Q: What does DFT (r2SCAN) give for WO<sub>3</sub> (tungsten trioxide) (space group Ima2)?
A: The r2SCAN electronic dielectric constant is 5.30.
When WO3 (P21/c) is measured, the electronic permittivity is 5 (300 K).

Q: What does DFT (r2SCAN) give for CdInAsTe (space group Pmn21)?
A: The r2SCAN electronic dielectric constant is 10.41.

Q: What does DFT (r2SCAN) give for GeSiTe<sub>2</sub> (space group R3m)?
A: The r2SCAN electronic dielectric constant is 40.81.

Task: estimate the DFT (r2SCAN) result for Li<sub>4</sub>Sr<sub>3</sub>CaGa<sub>3</sub>AlN<sub>8</sub> (space group Pm).
Answer: r2SCAN electronic dielectric constant 5.38

Q: What does DFT (r2SCAN) give for Be<sub>2</sub>BPN<sub>4</sub> (space group I-42m)?
A: The r2SCAN electronic dielectric constant is 4.40.

Q: What does DFT (r2SCAN) give for YHf<sub>5</sub>Zr<sub>10</sub>O<sub>29</sub>F (space group P1)?
A: The r2SCAN electronic dielectric constant is 5.47.

Task: estimate the DFT (r2SCAN) result for Sc<sub>2</sub>Hf<sub>3</sub>Ir<sub>3</sub>Cu<sub>2</sub>Sn<sub>2</sub>Sb<sub>3</sub> (space group R3m).
Answer: r2SCAN electronic dielectric constant 16.91

Q: What does DFT (r2SCAN) give for KAcN<sub>2</sub>H<sub>2</sub> (space group R-3m)?
A: The r2SCAN electronic dielectric constant is 4.25.

Task: estimate the DFT (r2SCAN) result for senarmontite (antimony trioxide).
Answer: r2SCAN electronic dielectric constant 4.44

Q: What does DFT (r2SCAN) give for Ag2Al2TeS3 (space group C2)?
A: The r2SCAN electronic dielectric constant is 5.89.

Task: estimate the DFT (r2SCAN) result for Na<sub>2</sub>Al<sub>2</sub>Si<sub>2</sub>Te<sub>2</sub>Se<sub>5</sub>S (space group P1).
Answer: r2SCAN electronic dielectric constant 4.94

Task: estimate the DFT (r2SCAN) result for AlSi<sub>2</sub>C<sub>2</sub>N (space group P3m1).
Answer: r2SCAN electronic dielectric constant 5.77

Task: estimate the DFT (r2SCAN) result for Li<sub>2</sub>MgBr<sub>4</sub> (space group Cmmm).
Answer: r2SCAN electronic dielectric constant 3.21

Task: estimate the DFT (r2SCAN) result for TlF<sub>3</sub> (thallium(III) fluoride) (space group Pnma).
Answer: r2SCAN electronic dielectric constant 3.46

Q: What does DFT (r2SCAN) give for BaGa<sub>2</sub>Te<sub>4</sub> (space group I422)?
A: The r2SCAN electronic dielectric constant is 7.72.

Q: What does DFT (r2SCAN) give for NdAlO3 (space group R-3c)?
A: The r2SCAN electronic dielectric constant is 4.24.

Task: estimate the DFT (r2SCAN) result for ZnGa<sub>2</sub>SiAs<sub>4</sub> (space group I-42m).
Answer: r2SCAN electronic dielectric constant 11.27

Q: What does DFT (r2SCAN) give for BaAg<sub>2</sub>SiS<sub>4</sub> (space group I222)?
A: The r2SCAN electronic dielectric constant is 5.74.

Q: What does DFT (r2SCAN) give for GeSi<sub>38</sub>BC<sub>39</sub>As (space group P1)?
A: The r2SCAN electronic dielectric constant is 6.79.

Q: What does DFT (r2SCAN) give for BaBiCl<sub>5</sub> (space group C2/c)?
A: The r2SCAN electronic dielectric constant is 3.24.

Task: estimate the DFT (r2SCAN) result for ScInAl<sub>2</sub>O<sub>6</sub> (space group Pna2<sub>1</sub>).
Answer: r2SCAN electronic dielectric constant 3.60

Task: estimate the DFT (r2SCAN) result for Pb2ZnSi2O7 (space group P-421m).
Answer: r2SCAN electronic dielectric constant 3.74

Task: estimate the DFT (r2SCAN) result for SiPoO<sub>4</sub> (space group I4<sub>1</sub>/amd).
Answer: r2SCAN electronic dielectric constant 4.59

Q: What does DFT (r2SCAN) give for SiAsH (space group P3m1)?
A: The r2SCAN electronic dielectric constant is 5.99.